Computed values

formula & symmetry & case & functional & remark & result \\
\hline
InGaZnO$_4$ in the amorphous state & - & Zn atom (bonded to 4 O; 3.59 Å from the defect) at an O vacancy (charge 0; the missing O was bonded to 3 In and 1 Ga; nearest metals In at 1.9 Å, In at 2.0 Å, In at 2.5 Å, Ga at 2.5 Å and Ga at 2.9 Å) & r²SCAN & not checked against measurements; a learned potential made the glass; with the core hole its sign may differ & Zn 1s binding energy shift in the initial-state approximation, relative to the Zn mean in the pristine film -0.52 eV; initial-state zinc 1s core-electron binding energy minus that of the same atom without the defect -0.22 eV \\
3-layer stack of InSe in AbbA BccB AbbA stacking & - & sites lettered from the bottom, anions in capitals, in an applied vertical field D/ε0, positive upward, atoms held fixed, steps are vacuum above minus below, without the applied field's own drop & r2SCAN+rVV10 & not checked against measurements & electrostatic potential difference at 2 V/nm (above minus below, excluding the applied field's own drop) 4324.5 mV \\
YAG (Y$_3$Al$_5$O$_{12}$) & No. 230 & Cl$_{i}$ defect, in the growth that favours it most, with chemical potentials relative to the elements of -1.2 eV for Cl & r2SCAN with HSE06 band edges & a lower state may be missing; not checked against measurements & formation energy (charge +1, Fermi level at VBM) 3.98 eV \\
Al & No. 225 & pair of Mn atoms, each substituting for Al,, 108-site supercell & PBEsol on rescaled r2SCAN geometries & not checked against measurements; takes r2SCAN's k-mesh correction, which is too large for this functional; may not be converged with the k-mesh; only an order of magnitude, with no vibrational entropy & equilibrium log₁₀[c$_{pair}$/(c$_1$ c$_2$)] in dilute solution at 100 °C (c$_1$ and c$_2$ for unpaired atoms, all concentrations per host atom) 2.2; equilibrium log₁₀[c$_{pair}$/(c$_1$ c$_2$)] in dilute solution at 400 °C (c$_1$ and c$_2$ for unpaired atoms, all concentrations per host atom) 1.7 \\
bare monoclinic ZrO2(-111) & - & Cl atom (in Cl3Hf; bonded to Hf, and to Zr of the surface; Cl-Hf 2.49 Å, Cl-surface Zr 2.81 Å) of the adsorbed product of the step HfCl4 → HfCl3* + Cl*, coverage 0.75 per nm² & r2SCAN on r2SCAN+rVV10 geometries & the product may have lower forms & ground-state Bader charge of Cl -0.69 e; net Bader charge of the core-ionized chlorine atom, core-hole charge included 0.04 e; Bader electron gain ΔN of the adsorbate in response to core ionization (overestimates the transferred charge) 0.21 \\
4H-SiC & P63mc & C on Si's site next to C on Si's site, 4H polytype, charge +2, C1 symmetry, local vibrational mode: the highest of 4 found about its light atoms, mainly a stretch of C-C & HSE06 at r2SCAN's lattice & the structure may be metastable in r2SCAN; the structure changed as it relaxed; further local modes may be missing & harmonic frequency 1177 cm-1 \\
one Pd atom on free-standing monolayer 1H-MoS2 with two neighbouring S vacancies in the upper face & - & - & HSE06+rVV10 on r2SCAN+rVV10 geometries & not checked against measurements & E$_a$ for penetration of the sheet from above, from the landing site 4.50 eV; energy barrier for penetration through the sheet from below, measured from the landing site 2.69 eV \\
W(110) (clean surface) & - & reaction Mo(C6H6)2 → C12H11Mo* + H* (by C-H scission) at a full inhibitor layer of acetylacetone (enol) (bound by Hacac → C5H7O2* + ½ H2; 2.7 per nm²), less one molecule per cell,, 1.48 nm² cell & rev-vdW-DF2//r2SCAN+rVV10 & not checked against measurements; a spectator ligand has slipped on or left its metal; a structure isn't fully relaxed; other bonds change too & TS energy relative to separated reactants -1.15 eV; inhibitor-induced shift in transition-state energy (inhibited minus uninhibited surface, each at its best site) 2.04 eV; ΔE$_{rxn}$ (separated reactants → adsorbed products) -2.05 eV \\
the gas-phase protolysis Cu(acac)2 + HCl → Cu(acac)Cl + Hacac & - & Hacac: acetylacetone (enol), acac: acetylacetonate & transition-state theory with Eckart tunneling on ωB97M-V//ωB97X-D3(BJ) & this method missed its lab check on rates & base-10 logarithm of the limiting high-pressure rate constant k$_∞$ in cm³ molecule⁻¹ s⁻¹ at 100 °C -16.4; base-10 logarithm of the limiting high-pressure rate constant k$_∞$ in cm³ molecule⁻¹ s⁻¹ at 200 °C -15.7; base-10 logarithm of the limiting high-pressure rate constant k$_∞$ in cm³ molecule⁻¹ s⁻¹ at 300 °C -15.2; base-10 logarithm of the limiting high-pressure rate constant k$_∞$ in cm³ molecule⁻¹ s⁻¹ at 400 °C -14.8 \\
pair of neutral Si and Fe atoms in vacuum & - & lowest electronic state found, spin-unrestricted & scalar-relativistic Hartree-Fock & unlike r2SCAN's & number of unpaired electrons (n$_α$ − n$_β$) at r = 1 Å 4; number of unpaired electrons (n$_α$ − n$_β$) at r = 1.1 Å 4; number of unpaired electrons (n$_α$ − n$_β$) at r = 1.2 Å 6; number of unpaired electrons (n$_α$ − n$_β$) at r = 1.3 Å 6; number of unpaired electrons (n$_α$ − n$_β$) at r = 1.4 Å 4; number of unpaired electrons (n$_α$ − n$_β$) at r = 1.5 Å 4 \\
gas-phase adduct of Co(CO)$_3$ with SiH$_2$Cl$_2$ preceding oxidative addition to form Co(SiH$_2$Cl)Cl(CO)$_3$ & - & doublet & PBE0-D3(BJ)//ωB97X-D3(BJ) & not checked against measurements & enthalpy change from the free reactants at 298 K -59.0 kJ/mol \\
a-SiO$_2$ (4.1 OH/nm²) & - & band of the antisymmetric C-H stretch of CH2 bonded to C and N (mixed with the symmetric C-H stretch of CH3 bonded to C; 2 modes per cell) at the reacting site after the step O-H* + O-Hf(NEtMe)3* → (O)2Hf(NEtMe)2* + HNEtMe (earlier: Hf(NEtMe)4 binds at O-H and loses NEtMe as HNEtMe), 1.5 nm² cell & rev-vdW-DF2 & one small patch, and a learned potential made the glass; the product may have lower forms & d$_{avg}$ of the bonds involved in the stretching mode 1.107 Å \\
β-Si3N4(0001) with 6.0 F and 6.0 NH per nm² & - & O atom (in C4H12HfO4; bonded to C and Hf, and to Si of the surface) of reacted Hf(OMe)4 (turned into C4H12FHfO4 (with F from the slab, on Si)), coverage 0.67 per nm² & r2SCAN ΔSCF on r2SCAN+rVV10 geometries & not checked against measurements; other products may be lower & O 1s core-level shift with respect to O bound to C and Hf in gaseous hafnium tetramethoxide 1.37 eV; initial-state part of the O 1s shift (relative to O bonded to C and Hf in gaseous Hf(OMe)4) 2.25 eV; final-state (screening) part of the O 1s shift (relative to O bonded to C and Hf in gaseous Hf(OMe)4) -0.88 eV \\
one Rh atom on free-standing graphene with a divacancy whose 4 rim atoms are replaced by N and O in turn & - & - & HSE06+rVV10 on r2SCAN+rVV10 geometries & the same calculation in r2SCAN+rVV10 missed its lab check & −ΔE$_{ads}$ at the most stable site, relative to the free atom 3.79 eV; energy of the transition state for crossing the sheet, with the free atom as zero -2.14 eV; ΔE at the most stable site, relative to an adatom on the defect-free sheet -2.52 eV; energy change from an adatom on the pristine sheet to the transition state for crossing the sheet -0.87 eV \\
La$_2$O$_3$ (bulk) & P-3m1 & etch reaction 1/2 La2O3(s) + 3 HCl(g) + PEt3(g) → LaCl3(PEt3)(g) + 1.5 H2O(g) & RPBE//r2SCAN+rVV10 & only r2SCAN+rVV10 has a lab check's verdict & overall reaction energy, normalized per atom removed -1.44 eV \\
Co(tmeda)Cl2 adsorbed on Al/Co-terminated CoAl(110) & - & tmeda: tetramethylethylenediamine & optB88-vdW//rev-vdW-DF2 & the same calculation in rev-vdW-DF2 missed its lab check on binding energies; some starts fell apart, so it may be short-lived & Gibbs adsorption energy within the harmonic approximation at 200 °C and 10 Pa -0.55 eV; Gibbs adsorption energy within the harmonic approximation at 300 °C and 10 Pa -0.25 eV; Gibbs adsorption energy within the harmonic approximation at 400 °C and 10 Pa 0.05 eV \\
bare C54-TiSi2(001) & - & C atom (in C4F3; bonded to F and C, and to Si and Ti of the surface) of reacted hexafluorobutadiene (split into C4F3 (on Si and Ti) and 3 × F (on Ti)), coverage 0.64 per nm² & PBEsol ΔSCF on r2SCAN+rVV10 geometries & its lab check passed, but had no case like this; the thin slab distorts; the surface is metastable, as it has a lower form; other products may be lower & Fermi-referenced C 1s XPS binding energy calibrated to a single measured peak 285.40 eV \\
Si-Si bond oxidation by H$_2$O$_2$ in water (silicon cluster model SiH$_2$(OH)-SiH$_2$F) & - & 3 further explicit waters, etchant at 1 mol/L, multistep oxidation & LC-ωPBE-D3(BJ)/SMD//B3LYP-D4 & this method missed its lab check & Gibbs free energy of association of the separated reactants into the reactant complex at 25 °C 19.3 kJ/mol; free energy of the intermediate before bond cleavage with respect to the isolated reactants at 25 °C 30.7 kJ/mol; TS2 free energy at 25 °C referenced to infinitely separated reactants (Si-O bond making, Si-Si and O-O bond breaking, 2 H transfers) 83.5 kJ/mol; free energy of the product complex with respect to the isolated reactants at 25 °C -542.7 kJ/mol \\
pair of neutral O and Nb atoms in vacuum & - & lowest electronic state found, head-on collision, by centre-of-mass energy & scalar-relativistic Hartree-Fock & not checked against measurements & distance of closest approach at 1000 eV 0.4357 Å; distance of closest approach at 3000 eV 0.2839 Å \\
the aqueous cleavage of the Si-H bond of Si(OH)F2-H by water & - & 3 further explicit waters, in pure water, associative path & B3LYP-D4/C-PCM & this method missed its lab check & ΔG at 25 °C from the lower to the upper of the two points defining the ωB97M-V barrier 78.4 kJ/mol \\
beta-Ga2O3 & C2/m & vacancy of O next to interstitial H, on the O site with 3 Ga neighbours at a mean 1.91 Å, net spin 1 μB at charge +2 and 0 μB at charge +1, in a metastable form at charge +2 & HISS & one charge is never the lowest (negative U); the pair isn't bound at some charges; the host also self-traps holes; from an extrapolated curve; such barriers missed their lab check, and real ones can be far lower & E$_b$ (Marcus), hole capture, q = +1 0.16 eV \\
[MoF(H$_2$O)$_5$]²⁺ in aqueous solution & - & octahedral, quartet & ωB97M-V/SMD//B3LYP-D4 with 12 explicit outer waters & - & net IAO charge on the outer-sphere waters 0.69 e \\
HfO2 & Pca21 & Al on Hf's site next to a vacancy of O, in its lowest form at each charge & HSE & not checked against measurements & relaxation volume in charge state -1 with the Fermi level at the valence band maximum -6.0 Å^3; defect relaxation volume in charge state -1 at E$_F$ = E$_{CBM}$ -7.4 Å^3; strain derivative of the defect formation energy, dE_f/dε, for biaxial tension in the (001) plane, q = -1, E$_F$ at the VBM 83 meV/%; strain coefficient of the formation energy for uniaxial stress along [100], tension positive, charge state q = -1, E$_F$ = VBM 20 meV/% \\
gas-phase dissociation GaMe2(NH3) → GaMe(NH3) + CH3 & - & - & PBE0-D3(BJ)//ωB97X-D3(BJ) & not checked against measurements & bond cleavage energy at 0 K 1.68 eV \\